Calculated properties

| formula | case | theory | remark | result |
|---|---|---|---|---|
| CH3OH* → CH3* + OH* on CH2CHCH2-precovered Ir(211) (1.8 CH2CHCH2/nm²) | 1.09 nm² cell | rev-vdW-DF2 | - | d(C–O) at the transition state for the bond being cleaved 2.11 Å; abs(ν_imag) at the TS, rigid slab 517 cm⁻¹; net Bader charge of the adsorbate at the transition state -0.17 e; zero-point vibrational energy correction to the forward reaction barrier -0.12 eV |
| CH3C(O)CHC(CH2)O* → CH3CCHC(CH2)O* + O* step on a η2-CuAl(001) slab with Al/Cu termination, Miller indices referred to axes b < c < a | - | rev-vdW-DF2 | - | d(C–O) at the transition state for the bond being cleaved 1.85 Å; abs(ν_imag) at the TS, rigid slab 231 cm⁻¹; net Bader charge of the adsorbate at the transition state -2.98 e; zero-point vibrational energy correction to the forward reaction barrier -0.09 eV |
| CH2OH(ads) → CH2(ads) + OH(ads) on Ni2Al3(10-11) with Al termination | - | rev-vdW-DF2 | - | d(C–O) at the transition state for the bond being cleaved 2.18 Å; abs(ν_imag) at the TS, rigid slab 283 cm⁻¹; net Bader charge of the adsorbate at the transition state -1.31 e; zero-point vibrational energy correction to the forward reaction barrier -0.12 eV |
| reaction MoH2Cp2* + O* → MoH2(Cp)* + cyclo[CH(O)CHCHCHCH]* on Mo(110) precovered with 6.8 O per nm² | 1.75 nm² cell | rev-vdW-DF2 | the barrier may be far too high, as the path may not begin at the reactant's lowest pose; the barrier may be too low, as DFT didn't follow the whole path; DFT didn't follow the whole path | C-O separation at the saddle point for the nascent bond 1.82 Å; abs(ν_imag) at the TS, rigid slab 443 cm⁻¹; zero-point vibrational energy correction to the forward reaction barrier 0.01 eV |
| splitting of chemisorbed CH3CO into adsorbed CH3C and an oxygen adatom on Al-terminated NiAl(100) | - | rev-vdW-DF2 | - | d(C–O) at the transition state for the bond being cleaved 2.20 Å; abs(ν_imag) at the TS, rigid slab 279 cm⁻¹; net Bader charge of the adsorbate at the transition state -2.58 e; zero-point vibrational energy correction to the forward reaction barrier -0.05 eV |